{"formula": "GaP", "sg": "P-6m2", "xc": "DFT (PBE)", "energy of formation [eV per atom]": 0.1, "measured": "GaP (sphalerite, F-43m): formation enthalpy = -24.4 kcal/mol, or -0.529 eV/atom (298 K, dissociation pressure)"}
{"formula": "ordered W₀.₅Mo₀.₅O₃", "sg": "P4/mmm", "xc": "r2SCAN meta-GGA", "remark": "doubtful", "mean electron mass [electron masses]": 0.24}
{"formula": "RuCoNi", "sg": "P21/m", "case": "+1% biaxial strain in the (100) plane", "xc": "DFT (PBEsol)", "net moment [μB per atom]": 0.5}
{"formula": "TiWCN", "sg": "R3m", "xc": "PET-OMat-S (machine-learned potential)", "energy of formation [eV per atom]": -0.7}
{"formula": "GaSe", "case": "sheet, -1.2% biaxial strain in its plane", "xc": "MACE-MPA-0+D3(BJ) (machine-learned potential)", "energy relative to the unstrained cell [meV/atom]": 2.789, "mean in-plane stress, positive in tension [N/m]": -1.260}
{"formula": "LaYAl₂O₆", "sg": "P4/mmm", "xc": "DFT (PBEsol)", "lattice constant a [Å]": 3.725, "lattice constant c [Å]": 7.447, "density [g/cm³]": 6.071, "mean distance to the nearest neighbour [Å]": 2.006, "shortest distance from La to its first shell of neighbours [Å]": 2.634, "longest distance from La to its first shell of neighbours [Å]": 2.670}
{"formula": "HfTaNb₂N₄", "sg": "P3m1", "case": "P3m1 order with 10% unlike pairs", "xc": "DFT (PBE)", "energy of formation [eV per atom]": -1.2}
{"formula": "ordered WSe₀.₂₅S₁.₇₅", "sg": "Cm", "case": "-2.4% biaxial strain in the (100) plane, other dimensions held", "xc": "PBE+D3(BJ)", "hole mass (harmonic mean over directions) [m_e]": 0.750, "energy relative to the unstrained cell [meV/atom]": 20.32, "mean in-plane stress, positive in tension [GPa]": -7.883}